compound; space group; method; result
BeNaP; P4/nmm, #129; r2SCAN+rVV10; calculated lowest direct bandgap 2.01 eV
RuLa2N4; I4/mmm, #139; r2SCAN meta-GGA; "calculated density 7.46 g/cm^3; density of states at the Fermi energy 0.424 per eV per atom"
KNa2I3O9; P3c1, #158; r2SCAN, for one domain at 0 K; magnitude of d33 along [001] 38.1 pC/N
CeRaN2; P63/mmc, #194; Boltzmann equation in r2SCAN; mean κ_lat at T = 300 K obtained by solving the phonon Boltzmann equation with r2SCAN force constants 1.99 W/(m K)
MoBi6O12; R-3, #148; r2SCAN meta-GGA; mean atomic volume 15.4 A^3/atom
Pt2AgB; P-6m2; r2SCAN meta-GGA; "calculated density 15.14 g/cm^3; density of states at the Fermi energy 0.466 per eV per atom"
CaCdSe4C4N4; I-4, #82; r2SCAN meta-GGA; "high-frequency dielectric constant 3.39; minimum optical phonon frequency at q = 0 -31 1/cm; ω_max(Γ) with LO–TO splitting 2166 1/cm"
ReTl2NCl4; P4mm, #99; r2SCAN meta-GGA; E_f -0.86 eV per atom
BiPbLiF8; I-4, #82; r2SCAN meta-GGA; calculated lowest direct bandgap 2.89 eV
MoTaBaP2; I-4m2, #119; r2SCAN meta-GGA; "calculated density 7.37 g/cm^3; atomisation energy per atom 5.37 eV per atom; density of states at the Fermi energy 0.179 per eV per atom"
KBrCl4; I4/mcm, #140; r2SCAN+rVV10; calculated electronic band gap 2.33 eV
Be2Cu3Pd; P4/mmm, #123; r2SCAN meta-GGA; electron-phonon resistivity at 300 K 6.6 micro-ohm cm